DFT results

MnPtTe4 [P2/m] / PBEsol+DMFT / calculated bandgap energy: 0.00 eV
LaRuSi2 [P21/m], Ba substituting for La, 1 in 8 / SevenNet-l3i5 (machine-learned potential) / substitution energy: 1.56 eV
CaAg2TeSe4 [Imma], (110) surface, 14.1 Å film / r²SCAN / mean nearest-neighbor separation: 2.709 Å / separation of the film's two opposite outermost atomic planes: 12.27 Å / minimum nearest-neighbour distance: 2.526 Å
hexagonal Co7Pd3 [P-6m2], point defect Fe_Co (site 3 of 4), doped with 4.76% iron / r2SCAN+rVV10 / N(E) within ~0.4 eV of E_F: 0.841 states/eV per atom / electron spin polarization in an energy window around E_F: -68.20 % / net spin magnetization integrated over the cell: 42.91 μB / largest local spin magnetic moment μ_spin: 3.209 μB
MgZrAl, (10-10) thin film, ca. 14 Å thick, in the ordered crystal's own setting, outermost Al sites occupied by In / TASK / calculated bandgap energy: 0.00 eV
hexagonal HfRh6Ge3P [P-6m2], point defect Sn_Ge, 1 out of 9 / optB88-vdW / N(E) within ~0.4 eV of E_F: 0.467 states/eV per atom
tetragonal IrB [P4/nmm], (100) slab, 17.1 Å thick film / r²SCAN / mean nearest-neighbor separation: 2.041 Å / separation of the film's two opposite outermost atomic planes: 15.62 Å / minimum nearest-neighbour distance: 1.945 Å
tetragonal Mg2Au9Zn [P4/mmm], point defect Ga_Au (site 1 of 4), 1 out of 18 / WC (remark: doubtful: it includes the strain energy of another functional's geometry) / substitution energy: -0.11 eV
triclinic Mg3Cd3S2Te4 [P1], point defect Vac_Mg^0 (site 3 of 3), supercell of 36 atoms / r2SCAN+D3(BJ)-ATM / calculated max. energy gap near E_F: 1.759 eV / calculated ε(lowest unoccupied) − ε(highest occupied): 0.000 eV
PtPd2Ni4 [R3m] / r2SCAN+rVV10 / magnetization M: 0.61 Bohr magnetons per atom
tetragonal BaSr4Ca4 [I4/mmm] / HSE06 / N(E) within ~0.4 eV of E_F: 0.982 states/eV per atom
SrPdF5 [C2/c], Ir substituting for Pd, 1 in 4 / PBEsol+DMFT / max. long-lived d moment (PM state): 1.754 μB / instantaneous d-shell moment (maximum over sites): 1.816 μB